First-principles data

crystal; symmetry; case; functional; remark; ⁶³Cu anisotropic HFCC T with A∥ = A_iso + 2T [MHz]
wurtzite ZnO; P63mc; Cu on Zn's site next to N on O's site, charge 0, spin 1, about C1 symmetry, nucleus: Cu with 1 N at 1.82 Å and 3 O at 1.98 to 2.02 Å, part of the defect and with the most spin; r2SCAN on HSE06 geometries; "transition-metal guests' couplings missed their lab check; the orbital term is left out, and may be large"; 112
corundum (Al2O3); -; Cu incorporated on the Al sublattice, charge +1, spin 1/2, about C1 symmetry, nucleus: Cu with 6 O at 1.86 to 1.99 Å, part of the defect and with the most spin; DD-PBE0 on HSE06 geometries; "transition-metal guests' couplings missed their lab check; the orbital term is left out, and may be large"; -144
quartz (SiO2); P3_221, #154; N incorporated on the O sublattice neighboring an interstitial Cu atom, charge +2, spin 1, about C1 symmetry, nucleus: Cu with 1 N at 1.85 Å and 2 O at 1.91 to 2.21 Å, part of the defect, 1.85 Å from the atom with the most spin; HSE; "transition-metal guests' couplings missed their lab check; the orbital term is left out, and may be large"; 140
diamond cubic Si; Fd-3m, #227; Cu at a substitutional site, charge +1, spin 1, about C3v symmetry, nucleus: Cu with 4 Si at 2.35 to 2.42 Å, part of the defect and with the most spin; r2SCAN on HSE06 geometries; "transition-metal guests' couplings missed their lab check; the ground state is unsure; the orbital term is left out, and may be large"; -28.7